Computed values

monoclinic Li2WO4·H2O [P2/c]; G0W0 with the Bethe-Salpeter equation (from r2SCAN); calculated optical gap by G0W0 and the Bethe-Salpeter equation: 4.35 eV; energy of the lowest direct exciton by G0W0 and the Bethe-Salpeter equation: 4.40 eV; calculated binding energy of the exciton that the optical gap counts: 1.86 eV
tetragonal Mn2OsPt [I4/mmm]; GGA-PBE; energy of formation: -0.2 eV per atom
hexagonal UPt3Be2 [P6/mmm]; GGA-PBE; energy of formation: -0.7 eV per atom
orthorhombic K2AgSb [Cmcm]; r2SCAN+rVV10; density: 3.83 g/cm³; energy above competing phases: -25 meV/atom; cohesive energy: 2.43 eV/atom
tetragonal Ba4Bi2Te [I4/mmm]; HSE; calculated band gap: 0.3 eV
Mn4Fe2Si2B [Amm2]; r²SCAN; density: 6.34 g/cm³; energy above competing phases: 24 meV/atom; cohesive energy: 4.51 eV/atom; states at Fermi level: 0.44 per eV per atom
monoclinic Rb2CrS4 [C2/m]; GGA-PBE; net moment: 0.0 μB per atom
HgCr2Se3S [Imm2]; r²SCAN; volume: 22 Å³ per atom